Calculated properties

Compound, Space group, Case, Method, Remark, Result
the reaction TiBr2* → TiBr* + Br* on Si/Ti-terminated C54-TiSi2(131) (axes a < b < c), -, -, rev-vdW-DF2, the saddle has no imaginary mode on a rigid slab, r(Ti···Br) of the scissile bond in the transition structure 3.75 Å; net atomic Bader charges summed over the adsorbate in the transition state -0.09 e; ZPVE correction to the forward barrier height -0.01 eV
gas-phase dissociative ionization e⁻ + S(OH)(OtBu) → S(OtBu)⁺ (as loosely held pieces) + OH + 2 e⁻, -, -, ωB97M-V//ωB97X-D3(BJ), not checked against measurements, thermochemical threshold E_th(0 K) 10.98 eV
"CoH(PF3)4* → CoH(PF3)3* + PF3* on H-precovered, Si-terminated CoSi2(111) (8.1 H/nm²)", -, slab cell with a surface area of 1.49 nm², RPBE//rev-vdW-DF2, "the layer has a lower arrangement that the search missed; only an estimate, as no saddle converged; the reactant is unbound in this method, so this means little", "intrinsic activation energy of the surface step, from the adsorbed reactant 2.36 eV"
HfO2, Pca21, "Si on Hf's site next to Zr on Hf's site, charge +1, spin 1/2, about C1 symmetry, nucleus: Hf with 7 O at 2.01 to 2.48 Å, 2.48 Å from the atom with the most spin", r2SCAN on HSE06 geometries, the electron may be partly the host's own; the isotropic part lacks core polarization, isotropic component of the ¹⁷⁷Hf hyperfine tensor -3.95 MHz; axial part (A∥ − A_iso)/2 of the ¹⁷⁷Hf hyperfine tensor 0.10 MHz
La interstitial in a-HfO2, -, "q = +3, midgap Fermi level, mean over the most stable site in each supercell", DD-PBE0 on r2SCAN geometries, not checked against measurements; a learned potential made the glass, dissolution energy with respect to a free La atom -8.58 eV
corundum (Al2O3), -, "oxygen-site nitrogen next to aluminum-site zinc (N_O–Zn_Al), charge -1, spin 1/2, about C1 symmetry, nucleus: O with 4 Al at 1.85 to 1.99 Å, 2.63 Å from the atom with the most spin", DD-PBE0 on HSE06 geometries, -, isotropic hyperfine parameter a for ¹⁷O -11.9 MHz; ¹⁷O anisotropic HFCC A_aniso (A∥ = A_iso + 2A_aniso) -5.51 MHz; eQV_zz/h at the ¹⁷O nucleus 2.39 MHz; ∫(ρ↑ − ρ↓) dV over the atom's Voronoi cell 0.030 electrons
a-Y2O3, -, "reaction Y-O + NH3 → Y-NH2 + H-O of one molecule with one Y-O bond, attack at the Y of one YO6 unit, on a typical 2.44 Å bond whose leaving O is shared by 4 Y at 100°, 106° and 142° to it", PBE0-D3(BJ) on r2SCAN+rVV10 geometries, a learned potential made the glass; the attacked bond doesn't fully break, calculated electronic gap of the cell at k = 0 in the transition state (TS) 5.84 eV; calculated Γ-point band gap of the product supercell 5.48 eV
amorphous oxide of Ga and Zn in the atomic ratio 1:2, -, "O atom (bonded to 1 Ga and 2 Zn; to 1 Ga and 3 Zn without the defect; 3.45 Å from the defect) at interstitial H (charge -1; as a hydroxyl; nearest metals Zn at 2.2 Å, Zn at 2.4 Å, Zn at 2.4 Å, Zn at 2.5 Å and Zn at 2.6 Å)", LAK on r2SCAN geometries, "such values missed their lab check; a learned potential made the glass; metals trap two of the electrons, and in HSE06 such forms are almost never as stable as charge +1; includes a lasting rearrangement of the glass; the sign means little, as η is near 1", ¹⁷O NMR quadrupolar coupling parameter C_Q 3.62 MHz
OH-terminated α-cristobalite SiO2(101) bearing 4.9 single Si–OH groups per square nanometer, -, "surface O atom (bonded to H and Si, and to Fe of the adsorbate; level with the adsorbate-free surface's top heavy atom) beside the adsorbed product of the step O-Fe(C5H5)* + H2O → O-Fe(OH)* + CpH (earlier: FeCp2 binds at O-H and loses Cp as CpH), adsorbed at an areal density of 0.61/nm²", HSE06 ΔSCF on r2SCAN+rVV10 geometries, "its lab check passed, but had no case like this; the product may have lower forms; less sure, as electrons probably drifted into a level that the hole pulls down", "O 1s core ionization energy (relative to the vacuum level of the surface with no adsorbate, calibrated using one experimental peak) 539.45 eV; O 1s BE shift from the substrate signal 1.49 eV"
oxidation of the Si–H bond in the silicon cluster model SiH(SiH3)2–H by aqueous H2O2, -, "no further explicit waters, etchant at 1 mol/L, one-step oxidation", ωB97M-V/SMD//B3LYP-D4, this method missed its lab check, "ΔG‡(25 °C, largest rise from reactants or any earlier minimum) 168.5 kJ mol⁻¹; log10(k_Eyring/s⁻¹) per bond at 25 °C with 1 mol/L etchant -16.7; log10 of the bimolecular Eyring rate constant per bond (L mol⁻¹ s⁻¹, 25 °C, dilute limit) -16.7"
alpha-CaF2, -, "calcium-site lanthanum next to the fluorine self-interstitial (La_Ca–F_i), charge 0, atom: F with 1 La at 2.42 Å, 8 F at 2.46 to 2.57 Å and 5 Ca at 2.67 to 2.80 Å, part of the defect", DFT (r2SCAN), -, F Bader charge q (ground state) -0.82 e; F Bader charge variation ΔQ with respect to the perfect lattice 0.03 e
4H-SiC, P63mc, "F on C's site next to vanadium (V, which isn't a vacancy) on Si's site, 4H polytype, charge -1, spin 3/2, on the hexagonal site of Si and the quasi-cubic site of C, about Cs symmetry, nucleus: Si with 4 C at 1.84 to 1.91 Å, 3.08 Å from the atom with the most spin, mean of 2 alike", r2SCAN on HSE06 geometries, the isotropic part lacks core polarization, A_iso(²⁹Si) -15.2 MHz; anisotropic part b of the silicon-29 hyperfine interaction (where A∥ = a + 2b) -0.40 MHz
the gas-phase dissociation Ti(NMe2)3(SMe) → Ti(NMe2)2(SMe) + NMe2, -, -, B2GP-PLYP-D3(BJ)//ωB97X-D3(BJ), not checked against measurements, bond dissociation energy at 0 K 3.70 eV
"Si0.5Ge0.5(100)-(2×1), with one H on each dimer atom", -, "etch step (*Ge)(*Si)(*SiH)GeH + HF(g) → (*Si)(*SiH)GeHF + *GeH (HF breaking the Ge-Ge back bond), at the Ge that starts bonded to H at 1.54, Si at 2.40, Si at 2.46 and Ge at 2.44 Å, whose 2.44 Å bond breaks, 1.22 nm² cell", RPBE//r2SCAN+rVV10, r2SCAN+rVV10 missed its lab check on barriers; one random arrangement of the alloy, "intrinsic activation barrier (referenced to the adsorbed reactants) 1.73 eV; ΔE_TS vs. isolated reactants 1.75 eV; E_a,rev 0.96 eV"
pristine W(110), -, "S atom (bonded to 3 O and C) of intact adsorbed MeSO3H, adsorbed at an areal density of 0.88/nm²", RPBE ΔSCF on r2SCAN+rVV10 geometries, "its lab check passed, but had no case like this; at best metastable, as a reacted form is lower", "binding energy of the S 2p3/2 photoemission line (zero at the Fermi level, calibrated using one measured line) 168.57 eV"
"bare NiSi(010), in the setting Pnma, whose b is the shortest axis", -, "surface Si atom (bonded to 6 Ni and Si, and to Ti of the adsorbate; 1.4 Å below the adsorbate-free surface's top heavy atom) beside reacted TiI4 (split into I2Ti (on Ni and Si), I (on Si) and I (on Ni)), coverage 0.89 per nm²", r2SCAN on r2SCAN+rVV10 geometries, "the thin slab distorts; the surface is metastable, as it has a lower form; other products may be lower", "ground-state QTAIM charge of Si 0.34 e; Bader charge on Si in the core-hole state, including the charge of the hole -0.45 e"
amorphous 5:1:3 indium-gallium-zinc oxide, -, "O atom (bonded to 3 In and 1 Zn; 2.56 Å from the defect) at interstitial H (charge +1; as a hydroxyl; nearest metals Zn at 2.3 Å, Zn at 2.4 Å, Zn at 2.6 Å, In at 2.8 Å and Zn at 3.0 Å)", HSE06 on r2SCAN geometries, such values missed their lab check; a learned potential made the glass, ¹⁷O NMR quadrupolar coupling parameter C_Q -2.57 MHz
Ir, Fm-3m, "Al-F pair (Al on Ir's site and F off-centre on a vacant Ir site), 108-site supercell, 4.41 Å apart, on lattice sites 4.72 Å apart, sharing 1 host neighbour, F beside 3 Ir", DFT (r2SCAN), -, shortest fluorine-iridium distance 2.24 Å; displacement of F from the ideal lattice site 0.70 Å
the reaction HCOOH* → HCO* + OH* on Ru(0001) precovered with 4.9 C2H5 per nm², -, 1.02 nm² cell, rev-vdW-DF2, the layer has a lower arrangement that the search missed; the search may have missed a lower arrangement of the layer, r(C···O) of the scissile bond in the transition structure 1.92 Å; magnitude of the imaginary frequency at the transition state in the rigid-slab approximation 259 cm⁻¹; net atomic Bader charges summed over the adsorbate in the transition state -0.81 e; ZPVE correction to the forward barrier height -0.03 eV
zincite (ZnO), -, "zinc-site silver next to oxygen-site nitrogen (Ag_Zn–N_O), charge -1, spin 1/2, about C3v symmetry, nucleus: Zn with 4 O at 1.97 to 2.01 Å, 2.96 Å from the atom with the most spin", DD-PBE0 on HSE06 geometries, the isotropic part lacks core polarization, ⁶⁷Zn isotropic hyperfine interaction A_iso -2.31 MHz; axial component (A∥ − A_iso)/2 of the ⁶⁷Zn hyperfine tensor 0.31 MHz
gas-phase formation of Y(OOH)Cl2 and HCl from YCl3 and H2O2 by protonolysis, -, -, collision-limit rate theory on CCSD(T)//ωB97X-D3(BJ), "the same calculation in ωB97M-V missed its lab check on rates; no saddle was found, and the real rate may be far lower", log10 of the upper-bound bimolecular rate constant in cm³/(molecule·s) at 100 °C (high-pressure limit) -9.7; log10 of the upper-bound bimolecular rate constant in cm³/(molecule·s) at 200 °C (high-pressure limit) -9.7; log10 of the upper-bound bimolecular rate constant in cm³/(molecule·s) at 300 °C (high-pressure limit) -9.6; log10 of the upper-bound bimolecular rate constant in cm³/(molecule·s) at 400 °C (high-pressure limit) -9.6
rutile TiO2, P42/mnm, "F on O's site next to F on O's site, charge +1, spin 1/2, about C1 symmetry, nucleus: Ti with 6 O at 2.01 to 2.04 Å, with the most spin", PBEsol on HSE06 geometries, this charge is never the stable one, ∫(ρ↑ − ρ↓) dV over the atom's Voronoi cell 0.376 electrons
ordered Hf0.5Zr0.5O2, "Pc, No. 7", "oxygen-site carbon next to zirconium-site yttrium (C_O–Y_Zr), polar orthorhombic phase, Hf and Zr in alternate (001) planes, charge +1, at a 3-fold site of O, C1 symmetry, local vibrational mode: the only one", HSE06 at r2SCAN's lattice, "its lab check passed, but had no case like this", harmonic vibrational wavenumber 947 cm⁻¹
Ga DB backed by three As atoms near the In0.5Ga0.5As(110)/Al2O3 interface, -, "1.2 Å into the In0.5Ga0.5As from interface 1, the upper (110) face of In0.5Ga0.5As against Al2O3, total charge 0, reaction: Ga-H + H′2 → Ga-H′ + HH′", hybrid DFT (HSE06), one path at one site in one model; not checked against measurements, "E_TS − E_IS 0.70 eV; E_a,rev 1.17 eV; energy of the final state relative to the initial state -0.47 eV"
"hexagonal La2O3, clean (0001) surface", -, "ordered monolayer of the thiol C10H5F17S (R-SH → RS* + H*, R = 1H,1H,2H,2H-perfluorodecyl, H* on a surface anion), grafting density 2.99 molecules/nm², 2 per simulation cell", BEEF-vdW on rev-vdW-DF2 geometries, this kind of calculation missed its lab check; such changes were mostly too negative; includes a rearrangement of the surface, "work function change upon coating (vacuum level shift, no band bending) 1.28 eV"
the aqueous cleavage of the Si-N bond of SiF3-NHSiH3 (a cluster model of silicon nitride) by F⁻, -, "6 further explicit waters, etchant at 1 mol/L, associative path", LC-ωPBE-D3(BJ)/SMD//B3LYP-D4, "this method missed its lab check; the change with temperature is unreliable; another path, with a much lower barrier, may be taken instead; ωB97M-V's Si-N barriers are far below those from measured etch rates", log10(k_Eyring/s⁻¹) per bond at 80 °C with 1 mol/L etchant 8.3
rock salt ZnO with Hf on 2.08% of the cation sites and compensating vacancies on 2.08% of the cation sites, -, "stress-free, one quasi-random Zn46HfO48 cell", r2SCAN+rVV10, -, volume per cation 19.36 Å³
amorphous oxide of In and Zn in the atomic ratio 5:1, -, "In atom (bonded to 4 O and 1 H; to 5 O without the defect; 2.17 Å from the defect) at interstitial H (charge -1; as H on metal; nearest metals Zn at 1.7 Å, In at 2.2 Å, In at 2.4 Å, Zn at 3.1 Å and In at 3.1 Å)", DFT (r2SCAN), "such values missed their lab check, which had only other elements; a learned potential made the glass; usually not the lowest form at this charge; includes a lasting rearrangement of the glass", ¹¹⁵In quadrupole coupling C_Q (eQV_zz/h) 191 MHz; asymmetry parameter η of the electric field gradient tensor 0.64
wurtzite AlN, "P63mc, No. 186", "aluminum-site magnesium next to aluminum-site zinc (Mg_Al–Zn_Al), q = +1, S = 3/2, approximately C1 symmetry", PBEsol on HSE06 geometries, the ground state is unsure, total aluminum spin population 0.07 electrons; total magnesium spin population 0.03 electrons; total nitrogen spin population 2.78 electrons; total zinc spin population 0.12 electrons
gaseous Ti(CF3)4, -, name: tetrakis(trifluoromethyl)titanium, PBE0-D3(BJ)//ωB97X-D3(BJ), not checked against measurements; DFT may falsely share the charge between the ion's pieces, adiabatic ionisation energy (cation relaxes to weakly associated fragments) 4.37 eV
one Re atom on free-standing monolayer 1H-MoS2 with three empty S columns about one ring, -, -, RPBE on r2SCAN+rVV10 geometries, the same calculation in r2SCAN+rVV10 missed its lab check, "energy at the penetration transition state, referenced to the free atom -4.66 eV; transition-state energy of through-layer migration, adatom on the pristine layer as reference -3.68 eV"
"Al(N,N'-diisopropylacetamidinate)(CH3)2* → Al(CH3)2* + N,N'-diisopropylacetamidinate* on Al-terminated Ni2Al3(10-11)", -, "iPr-amd: N,N'-diisopropylacetamidinate", r2SCAN+rVV10//rev-vdW-DF2, "the same calculation in rev-vdW-DF2 missed its lab check; the saddle has no imaginary mode on a rigid slab; the barrier may be far too high, as the path may not begin at the reactant's lowest pose; the saddle is mainly another motion than the bond's breaking", "intrinsic activation energy of the surface step, from the adsorbed reactant 0.57 eV; E_TS relative to the gas-phase reactant -1.29 eV"